Calculated properties

Task: estimate the r²SCAN with HSE06 band edges + a polaron self-interaction correction result for a silicon-on-nitrogen substitution in GaAl7N8 (Cm, monoclinic) (chemically ordered alloy, host site 2a with 3 Al/1 Ga coordination, d_avg = 1.91 Å, in the growth limit that most favors the defect, μ_Si = -1.24 eV and μ_N = -1.3 eV vs. the elements) (remark: not checked against measurements).
Answer: formation energy with Fermi level at valence band top (charge 0) 8.73 eV and formation energy with Fermi level in mid gap 8.73 eV

Q: What does r²SCAN+rVV10 with HSE06 band edges give for a chlorine-on-arsenic substitution in cubic indium arsenide (F-43m, cubic) (dopant-favourable growth limit, (Δμ_Cl, Δμ_As) = (-2.02, -0.72) eV with respect to the elements) (remark: not checked against measurements)?
A: The formation energy with Fermi level at valence band top (charge +2) is 0.02 eV and the formation energy with Fermi level in mid gap is 0.45 eV.